With r²SCAN, we obtain for RaSr2F6 (space group I4/mmm, #139) a formation energy per atom of -4.16 eV/atom. Calculations on PdAu3Zn8 (space group P1) with r²SCAN yield a formation energy per atom of -0.18 eV/atom. Calculations on LiMg4PdAu2 (space group R-3m, #166) with r²SCAN yield a formation energy per atom of -0.59 eV/atom. Calculations on Cs2Ni3PdF12 (space group R-3m, #166) with r2SCAN+U yield a formation energy per atom of -2.30 eV/atom. With r²SCAN, we obtain for Sc3Am(BO3)4 (space group C2, #5) a formation energy per atom of -3.21 eV/atom. Calculations on Sr3Ti2MoO9 (space group C2/m, #12) with r2SCAN+U yield a formation energy per atom of -3.18 eV/atom. With r²SCAN, we obtain for Cs3PO3S (space group P21/m, #11) a formation energy per atom of -2.11 eV/atom. With r²SCAN, we obtain for Mg2IrZn3 (space group R-3m, #166) a formation energy per atom of -0.39 eV/atom. With r²SCAN, we obtain for Hf2Ga2Al3 (space group C2/m, #12) a formation energy per atom of -0.44 eV/atom. Calculations on Sc3AgGa (space group Cmcm, #63) with r²SCAN yield a formation energy per atom of -0.39 eV/atom. Calculations on CuAg2Au8 (space group C2/m, #12) with r²SCAN yield a formation energy per atom of -0.04 eV/atom. With r²SCAN, we obtain for Ba3Cu3Si2 (space group R-3m, #166) a formation energy per atom of -0.29 eV/atom.